Relaxed structures from a DFT study of an O vacancy near the interface of monoclinic ZrO2(001) on amorphous SiO2

They can include metastable forms and reference structures, such as a clean host or a free molecule. Learned potentials proposed many of the starting structures, and made any amorphous part.

A periodic cell (O355Si78Zr100, charge +2), relaxed in HSE06:
533
Lattice="11.6852 11.6515 0 -11.4247 11.6515 0 0 0 26.6745" pbc="T T T"
O -0.972 1.843 0.132
O 0.527 4.132 0.079
O -3.497 8.976 0.12
O -8.059 11.42 0.107
O -0.699 13.523 0.129
O 0.748 15.832 0.072
O 3.054 20.378 0.084
O 1.188 6.836 0.179
O 2.939 8.719 0.178
O 8.036 8.881 0.158
O 3.57 11.387 0.299
O 6.259 15.554 0.295
O 1.392 18.477 0.262
O -5.221 15.809 0.357
O 0.626 9.397 0.514
O -8.634 13.948 0.533
O 0.731 21.039 0.522
O -1.868 5.332 0.559
Zr -5.76 11.515 0.647
O -3.863 11.941 0.635
O 7.566 12.006 0.61
O -1.71 16.974 0.641
O 3.031 13.983 0.734
O -6 7.041 0.752
O 5.466 7.073 0.841
Zr 5.757 11.313 0.833
Zr 3.75 18.519 0.92
Zr 3.546 6.801 1.024
Zr -1.445 9.083 0.986
Zr -1.333 20.719 1.017
Zr -3.817 4.496 1.203
Zr 0.787 2.244 1.26
Zr 0.955 13.936 1.341
Zr -3.616 16.139 1.287
Zr 9.284 12.439 1.404
Zr -2.191 12.455 1.429
Zr -6.659 14.839 1.423
Zr 0.139 5.642 1.599
Zr -9.107 10.191 1.579
Zr 4.827 14.976 1.561
Zr 0.289 17.318 1.641
Zr 6.911 7.955 1.725
Zr -4.657 8.072 1.678
Zr 2.434 10.144 1.669
O 3.674 4.91 1.802
O -10.21 11.977 1.815
O 1.388 11.997 1.842
O -3.012 14.349 1.84
O 8.509 14.405 1.832
O -5.656 9.813 1.86
O 3.777 16.684 1.875
O -0.808 7.424 2.021
O 6.009 9.755 1.996
O -0.672 19.08 2.07
O 5.518 13.113 2.221
O -3.769 6.192 2.449
O -1.332 10.789 2.421
O 10.164 10.796 2.42
O -5.915 13.096 2.373
O -3.622 17.833 2.518
O 0.915 3.809 2.567
O -8.242 8.436 2.577
O 1.062 15.489 2.613
O 3.314 8.421 2.655
O -2.845 8.725 2.729
O -0.652 1.755 2.769
O 1.742 6.314 2.806
O 8.713 8.71 2.771
O -7.672 11.036 2.834
O -0.489 13.423 2.787
O 6.466 15.714 2.84
O 3.955 10.99 2.864
O -5.054 15.662 2.879
O 1.788 17.986 2.921
O -1.108 5.181 3.256
O 1.252 9.818 3.331
O -3.203 12.212 3.296
O 8.271 12.215 3.27
O -7.862 14.512 3.261
O -0.987 16.829 3.3
O 1.38 21.478 3.282
O 3.737 14.593 3.395
O 5.95 7.609 3.548
O -5.608 7.661 3.486
Zr 2.66 4.643 3.735
Zr -1.965 7.027 3.738
Zr -11.204 11.667 3.692
Zr 0.351 11.666 3.722
Zr -4.202 13.948 3.743
Zr 7.373 13.997 3.727
Zr -6.669 9.434 3.773
Zr 2.755 16.371 3.827
Zr -1.83 18.683 3.788
Zr 4.905 9.384 3.853
Zr -2.807 10.39 4.121
Zr 8.741 10.396 4.124
Zr -7.42 12.709 4.059
Zr 4.125 12.711 4.066
Zr -0.591 3.392 4.18
Zr -5.178 5.771 4.198
Zr 1.796 7.977 4.193
Zr -0.482 15.061 4.227
Zr -5.046 17.358 4.238
Zr 1.915 19.687 4.163
O -9.47 12.434 4.45
O -2.615 3.053 4.535
O 4.37 5.406 4.531
O -4.827 10.109 4.478
O 6.733 10.081 4.53
O 2.096 12.441 4.457
O 4.509 17.115 4.535
O -0.225 7.607 4.599
O -2.485 14.705 4.561
O -0.095 19.272 4.634
O 6.022 13.004 4.995
O 1.312 3.674 5.13
O -3.275 5.996 5.128
O -0.929 10.655 5.077
O 10.615 10.665 5.062
O -5.523 12.988 5.057
O -7.888 8.341 5.181
O 3.675 8.311 5.23
O 1.436 15.333 5.179
O -3.143 17.635 5.177
O -0.295 1.486 5.371
O 2.102 6.123 5.439
O -2.498 8.453 5.404
O -7.106 10.807 5.387
O 4.449 10.795 5.417
O -0.158 13.123 5.389
O -4.743 15.451 5.446
O 6.814 15.464 5.408
O -2.372 20.103 5.436
O 2.244 17.777 5.486
O -3.202 11.414 5.939
O 8.348 11.437 5.929
O -7.802 13.72 5.932
O -0.975 4.431 5.976
O 1.38 9.039 5.96
O 3.758 13.672 5.975
O -0.847 16.079 6.022
O 1.506 20.722 5.95
O 6.006 6.645 6.107
O -5.536 6.68 6.073
Zr 1.612 1.744 6.333
Zr -5.206 11.047 6.338
Zr -3.002 4.095 6.39
Zr 3.967 6.396 6.441
Zr -0.604 8.683 6.396
Zr 6.353 11.037 6.356
Zr 1.742 13.393 6.362
Zr -2.874 15.735 6.422
Zr 4.111 18.067 6.44
Zr -0.472 20.332 6.413
Zr 10.112 12.079 6.734
Zr 5.485 14.431 6.737
Zr 0.776 5.101 6.821
Zr -3.782 7.419 6.823
Zr -8.415 9.74 6.782
Zr 3.136 9.729 6.809
Zr -1.446 12.07 6.753
Zr -6.071 14.417 6.755
Zr -3.658 19.053 6.846
Zr 0.913 16.757 6.862
O -4.75 9.211 7.148
O -9.375 11.544 7.085
O 2.161 11.527 7.091
O 4.419 4.567 7.196
O 6.799 9.201 7.165
O -2.361 13.907 7.195
O 9.192 13.92 7.169
O 4.545 16.225 7.179
O -0.133 6.91 7.277
O 0.004 18.565 7.304
O 1.652 3.389 7.745
O -0.598 10.368 7.68
O -5.18 12.714 7.689
O 6.372 12.725 7.662
O -0.472 22.03 7.668
O -2.923 5.715 7.79
O -7.523 8.039 7.801
O 4.027 8.022 7.826
O 1.79 15.035 7.774
O -2.791 17.358 7.83
O 0.117 1.289 7.988
O -6.708 10.596 7.977
O 4.846 10.591 7.991
O 0.25 12.938 8.009
O -4.328 15.294 8.05
O 7.224 15.306 8.018
O 2.481 5.952 8.078
O -2.104 8.251 8.085
O 2.622 17.607 8.096
O -1.974 19.9 8.1
O 8.997 11.734 8.533
O 2.147 21.027 8.538
O -0.323 4.744 8.649
O 2.016 9.373 8.554
O -2.549 11.728 8.552
O -7.125 14.098 8.574
O 4.456 14.115 8.584
O -4.839 7.097 8.713
O 6.715 7.088 8.738
O -0.184 16.395 8.684
Zr -10.448 11.207 8.926
Zr 1.102 11.201 8.942
Zr 8.11 13.549 8.936
Zr 3.352 4.24 9.027
Zr -5.83 8.886 8.994
Zr 5.722 8.876 9.009
Zr -3.441 13.541 8.965
Zr 3.488 15.895 9.036
Zr -1.231 6.567 9.124
Zr -1.105 18.222 9.151
Zr -6.688 12.257 9.324
Zr 4.864 12.261 9.316
Zr 0.158 2.922 9.409
Zr -2.108 9.922 9.398
Zr 9.449 9.933 9.387
Zr 0.293 14.571 9.438
Zr -4.396 5.259 9.46
Zr 2.513 7.614 9.503
Zr -4.264 16.902 9.492
Zr 2.642 19.278 9.496
O -8.692 11.893 9.713
O 2.86 11.902 9.712
O -4.094 9.596 9.792
O 7.465 9.589 9.792
O -1.839 2.444 9.915
O -1.703 14.085 9.946
O -6.279 16.574 9.923
O 5.282 16.596 9.901
O 0.535 7.161 9.972
O 0.675 18.808 9.982
O -0.23 10.22 10.247
O -0.098 21.884 10.223
O 2.02 3.21 10.342
O -4.798 12.51 10.296
O 6.759 12.509 10.27
O -2.536 5.419 10.42
O -7.11 7.812 10.425
O 4.443 7.804 10.444
O 2.164 14.857 10.363
O -2.405 17.068 10.464
O 0.479 0.996 10.598
O -6.356 10.308 10.57
O 5.201 10.298 10.571
O 0.613 12.638 10.62
O -4.017 14.964 10.583
O 7.534 14.968 10.554
O 2.865 5.637 10.675
O 3.004 17.287 10.683
O -1.774 7.962 10.802
O -1.632 19.6 10.811
O -7.078 13.292 11.104
O 4.482 13.271 11.108
O 2.254 20.57 11.149
O 2.122 8.918 11.151
O -2.523 11.048 11.185
O 9.037 11.047 11.174
O -0.225 3.916 11.284
O -0.083 15.553 11.312
Zr -2.272 3.661 11.621
O -4.792 6.195 11.576
Zr -9.088 12.863 11.581
Zr 2.475 12.861 11.591
O -4.672 17.835 11.593
Zr 4.753 5.964 11.683
Zr -4.436 10.546 11.672
Zr 7.131 10.528 11.666
Zr -2.134 15.307 11.654
Zr 4.888 17.627 11.673
Zr 0.111 8.325 11.77
Zr -5.257 13.878 11.833
Zr 6.309 13.869 11.808
Zr 0.25 19.955 11.78
Zr -7.684 9.548 11.939
Zr 3.874 9.54 11.942
Zr -0.729 11.632 11.893
Zr 10.836 11.627 11.874
Zr 1.558 4.631 12.067
Zr 1.708 16.279 12.085
O -3.957 8.845 12.45
O -8.504 11.236 12.384
O 3.042 11.225 12.389
Zr -3.078 7.109 12.457
O 7.617 8.831 12.452
O 5.171 15.52 12.508
Zr -2.938 18.741 12.479
O 1.471 6.934 12.608
O -6.393 15.529 12.553
O 1.617 18.584 12.624
O -0.337 21.563 12.727
O -0.483 9.92 12.756
O 2.556 2.918 12.892
O -4.185 12.349 12.935
O 7.382 12.345 12.913
O -1.738 13.297 12.895
O 9.828 13.31 12.854
O 2.708 14.562 12.915
O -7.526 7.784 13.04
O -2.134 4.99 13.125
O 4.01 7.782 13.057
O -6.063 10.619 13.146
O 5.508 10.61 13.126
O 7.805 14.749 13.058
O -3.757 14.751 13.087
O -10.745 12.261 13.213
O 0.801 12.265 13.238
O -1.975 16.608 13.169
O 3.302 5.446 13.31
O -0.982 7.121 13.257
O 3.458 17.105 13.308
O -0.846 18.752 13.265
Si 2.727 6.934 13.621
O -6.648 13.265 13.648
O 4.925 13.254 13.647
Si -7.413 14.773 13.589
Si 4.179 14.772 13.575
Si 2.881 18.593 13.628
O 0.464 4.827 13.678
Si -3.144 13.38 13.704
Si 8.427 13.379 13.671
O 0.624 16.475 13.696
Si -0.894 5.619 13.976
Si -0.736 17.258 14.009
O 1.579 9.859 14.319
Si -6.39 11.723 14.282
Si 5.194 11.709 14.268
O 1.731 21.519 14.306
O -3.366 7.019 14.456
Si -10.742 11.322 14.517
Si 0.821 11.329 14.538
O -3.24 18.631 14.465
O 2.297 7.435 15.106
O 10.865 11.03 15.102
O 3.957 11.12 15.088
O -7.633 11.173 15.114
O -7.525 15.212 15.097
O 4.154 15.269 15.064
O 2.47 19.11 15.109
O -0.665 11.061 15.186
O -3.234 13.374 15.329
O 8.345 13.372 15.293
O -5.301 11.943 15.443
O 6.282 11.919 15.429
O -1.073 5.373 15.579
Si 1.636 8.834 15.583
O -0.886 17.028 15.611
Si 1.779 20.5 15.582
O 9.08 9.12 15.717
O -2.469 9.167 15.733
O -9.948 12 15.776
O 1.66 11.987 15.778
Si -3.212 7.716 15.881
Si -3.068 19.316 15.9
O 0.243 20.337 16.04
O 0.111 8.697 16.092
Si -1.069 9.819 16.145
Si -0.945 21.456 16.1
Si -8.655 11.201 16.345
Si 2.943 11.153 16.318
Si -4.553 13.091 16.277
Si 7.055 13.051 16.264
O -4.668 7.926 16.518
O -5.447 14.44 16.501
O 6.141 14.378 16.543
Si 4.753 15.237 16.544
Si -6.853 15.264 16.547
O 6.901 7.826 16.562
O 2.52 9.621 16.702
O -9.049 9.657 16.707
O 4.694 5.188 16.878
O 4.906 16.787 16.949
Si -1.203 5.828 17.114
O -2.399 6.907 17.065
O -2.251 18.519 17.079
Si -1.023 17.478 17.156
O 3.593 14.551 17.432
O -7.935 14.618 17.548
O 0.206 6.506 17.584
O 10.417 10.4 17.582
O 3.553 11.893 17.603
O -8.049 11.966 17.619
O 0.348 18.186 17.645
O -6.907 7.753 17.687
O 4.669 7.762 17.746
O -1.141 10.349 17.673
O 7.446 12.399 17.687
O -4.237 12.476 17.741
Si -5.424 8.421 17.834
Si 6.188 8.357 17.888
O 6.435 9.945 17.914
O -5.216 10.02 17.9
Si 4.268 6.217 18.047
Si 4.385 17.862 18.046
O -1.436 4.69 18.29
Si 3.192 13.292 18.334
O -1.261 16.313 18.31
O 2.813 17.719 18.315
O 2.686 6.167 18.369
Si -8.375 13.34 18.415
Si -4.539 11.223 18.74
Si 7.161 11.156 18.703
O 1.623 13.279 18.709
O 1.48 1.729 18.764
Si 1.185 6.36 18.834
Si 1.352 18.058 18.897
Si 10.183 10.685 19.136
Si -1.481 10.76 19.167
O 5.09 5.712 19.337
O 6.713 7.78 19.323
O -4.837 7.877 19.255
O 8.58 10.771 19.386
O -3.067 10.877 19.393
O 5.208 17.463 19.372
O 10.938 12.057 19.518
O -0.562 11.99 19.626
O 4.109 13.383 19.637
O 1.092 7.776 19.718
O -7.464 13.384 19.73
O 1.415 19.43 19.727
Si -0.778 4.389 19.771
O 0.622 5.234 19.829
O 6.079 11.517 19.843
Si -0.597 16.033 19.794
Si 0.377 1.476 19.925
O -5.595 11.509 19.92
Si 0.581 13.107 19.928
O 0.784 16.881 19.857
O -0.579 21.155 20.024
O -0.434 2.862 20.095
Si -5.331 6.628 20.143
O -0.219 14.485 20.093
Si 6.218 6.501 20.177
O -0.924 9.519 20.165
O -4.066 5.675 20.409
O -9.721 10.191 20.539
O -3.956 17.196 20.463
Si 5.095 12.534 20.577
Si 0.853 20.651 20.59
Si 0.322 8.733 20.662
Si -6.619 12.458 20.735
O -1.707 4.906 20.998
O -1.573 16.451 21.023
O 1.446 12.58 21.218
O 6.092 13.647 21.187
O -10.245 12.638 21.264
O 4.044 11.695 21.533
Si -3.168 5.137 21.631
O 5.495 6.875 21.588
O -5.996 7.072 21.561
O -7.749 11.65 21.606
O -5.618 13.41 21.558
Si -9.351 11.32 21.654
Si -3.031 16.656 21.671
O 5.34 16.12 21.905
O 0.878 8.903 22.1
O -6.168 15.908 22.075
O 0.669 20.226 22.146
Si 2.645 12.163 22.238
Si 6.313 14.857 22.21
O -3.662 15.235 22.203
O 7.842 15.41 22.208
Si -5.177 14.678 22.431
Si 5.193 17.586 22.6
Si 5.072 5.752 22.675
O -3.142 6.286 22.796
O -3.048 17.78 22.867
O -9.834 10.699 23.096
O 3.112 13.469 23.079
O 3.693 17.773 23.121
O 3.576 5.875 23.218
O 2.013 10.958 23.189
Si 0.884 21.078 23.5
Si 1.023 9.709 23.552
O 5.785 14.199 23.599
O -5.505 5.971 23.885
O -0.475 10.066 23.985
O -5.381 14.148 23.956
O -5.387 17.54 23.964
Si -4.085 6.693 24.073
Si 4.249 14.097 24.065
Si -3.972 18.263 24.13
O -0.542 21.557 24.075
O 7.231 8.193 24.349
O -4.28 8.27 24.327
O 1.691 4.766 24.448
O 10.336 12.348 24.439
O 1.607 16.907 24.372
O -0.194 2.986 24.506
O -3.019 10.485 24.524
O -1.034 12.428 24.45
O 0.218 14.663 24.494
Si 3.197 17.04 24.483
O 8.361 10.461 24.595
O 3.757 15.523 24.557
Si 3.221 5.206 24.661
O 1.519 8.661 24.668
O -7.896 13.093 24.669
O 1.483 20.141 24.676
O -0.804 5.498 24.84
Si -1.521 10.929 24.878
Si 9.885 10.852 24.898
O -0.857 17.008 24.881
Si -6.624 14.097 24.965
O -7.298 15.555 25.014
Si 0.321 4.384 25.146
Si 0.459 16.13 25.151
Si -0.364 1.61 25.294
Si -4.087 9.54 25.333
O 4.26 13.082 25.326
Si -0.035 13.321 25.315
O -3.375 6.064 25.399
Si 7.373 9.44 25.392
O -3.294 17.722 25.514
O -5.416 10.358 25.708
O 3.473 6.233 25.831
O -10.293 12.71 25.758
O 1.487 12.77 25.777
O 3.695 17.787 25.784
Si -1.817 6.234 25.865
O 6.029 10.189 25.852
Si -1.727 17.852 25.932
O -1.357 7.749 26.075
Si -8.654 12.741 26.062
O -1.193 19.34 26.134
Si 1.461 8.326 26.27
Si 3.047 12.755 26.328
Si 1.539 19.955 26.275
O -6.176 13.495 26.422
O 10.017 10.846 26.521
O -1.415 10.875 26.49
